Calculated properties

Within a mean-field microkinetic model on RPBE//rev-vdW-DF2 (worse than guessing on published processes), thermal ALD of Al3Ta on Al-terminated Al3Ta(110) from Ta((CH3)3CN)(N(CH3)2)3, then AlCl3, then H2 (doses: 10 Pa for 2 s then 100 Pa for 10 s then 100 Pa for 10 s, with 5 s purges) (remark: this model missed its lab check; growth from the precursor alone may be false; the model has no sink for the precursor's carbon, so any that stays limits growth; some by-products' volatility is assumed; saturation is unsure, as dense layers rebuild the surface; no growth of Al3Ta; that may be false, as this functional puts deposition too far uphill; not yet steady) is found to have a net Al atom uptake per ALD cycle at 200 °C of -0.060 atoms/nm², a net Ta atom uptake per ALD cycle at 200 °C of 0.00 atoms/nm², a net Al atom uptake per ALD cycle at 300 °C of -0.011 atoms/nm² and a net Ta atom uptake per ALD cycle at 300 °C of 0.00 atoms/nm².
A Cl atom (in Cl3Hf; bonded to Hf) of the adsorbed product of the step HfCl4 → HfCl3* + Cl* on (2×2)-O/Ru(0001) (0.25 ML, hcp hollow) (adsorbate coverage of 0.99 per nm²) was studied in r2SCAN+rVV10 (remark: the product may have lower forms), where its chlorine–hafnium bond length equals 2.35 angstrom and its vertical offset Δz from the highest non-H atom of the pre-adsorption surface equals 3.6 angstrom.
Cu on Mg's site in MgO (Fm-3m) was studied in DD-RSH-CAM, where its distance between Cu and its nearest neighbor O in the -1 charge state equals 2.21 angstrom and its copper displacement from the lattice site in the -1 charge state equals 0.01 angstrom.
Within HISS, N on O's site in amorphous Ga2O3 (at an O site originally bonded to Ga at 1.83 Å, Ga at 1.90 Å, Ga at 1.93 Å) (remark: a learned potential made the glass; not checked against measurements, and a related check on crystals missed; one site in one model) is found to have a trap depth E<sub>c</sub> − E<sub>t</sub> (+/-) of 1.96 eV and a trap level E<sub>t</sub> − E<sub>v</sub> (+/-) of 2.52 eV.
An O atom (bonded to 1 In, 1 Ga and 1 Zn; to 2 In, 1 Ga and 1 Zn without the defect; 2.87 Å from the defect) at an O vacancy holding two H (charge +2; as one H on metal and a hydroxyl; the missing O was bonded to 1 In, 1 Ga and 1 Zn; nearest metals In at 2.0 Å, Ga at 2.0 Å, Zn at 2.5 Å, Zn at 2.9 Å and Ga at 2.9 Å) in amorphous InGaZnO4 (cooled at 3 K/ps) was studied in DFT-r2SCAN (remark: not checked against measurements; a learned potential made the glass; without the cell's charged background, about 0.2 eV higher per unit of positive charge; with the core hole its sign may differ), where its initial-state O 1s core-level binding energy shift relative to the O average in the defect-free film equals 0.56 eV and its O 1s binding energy shift in the initial-state approximation, relative to the same atom without the defect equals 0.17 eV.
Within transition-state theory on optB88-vdW//r2SCAN+rVV10, the reaction MoCl5 → MoCl4* + Cl* on NiSi(010) (bare, space group Pnma, shortest axis b) (in-plane cell area 1.13 nm², pressure of the gas 10 Pa) (remark: r2SCAN+rVV10 missed its lab check on sticking probabilities; an upper limit; no saddle was found; the slab has a lower form) is found to have a log10 of the reaction probability at 250 °C of 0.0.
Within DFT-HSE06, oxygen-vacancy–fluorine complex near the interface of an amorphous Al<sub>2</sub>O<sub>3</sub> film on amorphous In<sub>3</sub>GaZn<sub>2</sub>O<sub>8</sub> (distance from interface 1 into the amorphous Al<sub>2</sub>O<sub>3</sub>: 5.2 Å) (remark: one site in one model; a nearby site is lower; a lower state of another sort isn't counted; a lower structure may be missing; not checked against measurements) is found to have a passivation reaction energy at the midgap Fermi level of amorphous In<sub>3</sub>GaZn<sub>2</sub>O<sub>8</sub>, chemical potential set by F<sub>2</sub> molecules (negative if exothermic) of -3.64 eV and a ΔE<sub>pass</sub> for HF → passivated defect + 1/2 H<sub>2</sub>, E<sub>F</sub> at midgap of a-In<sub>3</sub>GaZn<sub>2</sub>O<sub>8</sub> (negative = exothermic) of -0.74 eV.
Within optB88-vdW//rev-vdW-DF2, SiCl3I adsorbed on Si/Ti-terminated C54-TiSi2(131) (axes a < b < c) (remark: the same calculation in rev-vdW-DF2 missed its lab check; an adsorbate has partly split; some starts fell apart, so it may be short-lived) is found to have an adsorption energy (negative values indicate binding) of -2.38 eV and an energy of formation from HCl(g), SiH<sub>4</sub>(g), HI(g) and H<sub>2</sub>(g) of -5.47 eV.
an isolated neutral Ne–Ag atom pair (lowest-energy state found, zero impact parameter, as a function of c.m. collision energy) was studied in scalar-relativistic MP2 (remark: not checked against measurements), where its distance of closest approach at 1000 eV equals 0.4888 angstrom and its distance of closest approach at 3000 eV equals 0.3205 angstrom.
Within ωB97M-V//ωB97X-D3(BJ), the gas-phase dissociation IrCp(CO)(py)⁻ → Ir(CO)(py)⁻ + Cp (py: pyridine) (remark: not checked against measurements; a ground state's spin is unsure; spin-contaminated) is found to have a D(0 K) of 2.75 eV.
gaseous PbI4 (name: lead tetraiodide) was studied in PBE0-D3(BJ)//ωB97X-D3(BJ) (remark: not checked against measurements; probably a little low, as the bonds to iodine come out too short), where its electron affinity at the fixed neutral geometry equals 2.80 eV and its vertical electron detachment energy of the anion equals 3.69 eV.
Within transition-state theory on r2SCAN+rVV10, the reaction AsH3 → AsH2* + H* on Si(100)-p(2×2) (bare surface, buckled dimers) (in-plane cell area 1.18 nm², pressure of the gas 10 Pa) (remark: this method missed its lab check on sticking probabilities; a by-product's leaving isn't counted; a lower path may exist) is found to have a log10(net TOF / s⁻¹) at 150 °C, without competing reactions of 4.5, a log10(net TOF / s⁻¹) at 250 °C, without competing reactions of 4.4, a log10(net TOF / s⁻¹) at 350 °C, without competing reactions of 4.4 and a log10(net TOF / s⁻¹) at 450 °C, without competing reactions of 4.1.